SnRuCo<sub>2</sub> (Fm-3m)
functional: r2SCAN+SOC
total magnetic moment per atom: 1.26 Bohr magnetons per atom